Computed values

Compound	System	Functional	Remark	Gibbs free energy barrier at 25 °C (largest rise from the reactants or any preceding minimum) [kJ/mol]	Base-10 logarithm of the per-bond Eyring rate in s⁻¹ at 25 °C and an etchant concentration of 1 mol L⁻¹
Zn-Se bond breaking by acid hydrolysis (H3O⁺, aqueous) in the Zn(OH)(H2O)2-SeH cluster model of ZnSe	1 M etchant, +3 explicit H2O, hydrolytic cleavage	PBE0-D3(BJ)/SMD//B3LYP-D4	this method missed its lab check; the metal has fewer neighbors than in many solids, so may react far more easily than its film; the metal may hold too few waters; ωB97M-V's barriers on metals are below measured ones	54.8	3.2